Crystal & Case & Theory & Remark & Result \\
\hline
bare InAs(110) & reaction Al (adatom) + In (top layer) → Al (top layer) + In (adatom) (incorporation of an adatom), 1.57 nm² surface cell & r2SCAN+rVV10 & - & mean length of the bonds between the aluminum adatom and neighbouring substrate atoms 2.75 Å; average Al–host bond length for Al in the top layer 2.42 Å \\
(2×1) phase of H-capped Si(001) & neutral Al atom on Si's site, 2.36 nm² supercell & r2SCAN+rVV10 & a state is metallic, and so sensitive to the k-mesh & mean length of the Al atom's bonds to the host (in the second atomic layer) 2.46 Å; mean length of the Al atom's bonds to the host (in the fourth atomic layer (between the dimer rows)) 2.44 Å; mean length of the Al atom's bonds to the host (in the ninth atomic layer) 2.42 Å \\